Simulation summary

compound; space group; case; theory; remark; result
IGZO; No. 10; Ag replacing Ga, Ga and Zn ordered in rows, charge +1, spin 1/2, about Cs symmetry, nucleus: O with 2 Ga at 1.89 to 1.91 Å and 1 Zn at 2.02 Å, 2.62 Å from the atom with the most spin, mean of 2 alike; DD-PBE0 on HSE06 geometries; -; "isotropic ¹⁷O hyperfine constant A_iso -3.36 MHz; ¹⁷O dipolar hyperfine coupling T (A∥ = a_iso + 2T) -5.64 MHz; ¹⁷O quadrupolar coupling constant CQ 4.81 MHz; spin density integrated over the atom's Voronoi cell 0.029 electrons"
gas-phase reaction BMe2(NHEt) → BMe2(NH2) + C2H4; -; -; ωB97M-V//PBE0-D3(BJ); not checked against measurements; "reaction enthalpy at 298 K 69.5 kJ/mol; reaction Gibbs energy, ΔrG, at T = 298 K and p = 1 bar 26 kJ/mol; reaction Gibbs energy, ΔrG, at T = 500 K and p = 1 bar -5 kJ/mol; reaction Gibbs energy, ΔrG, at T = 700 K and p = 1 bar -36 kJ/mol"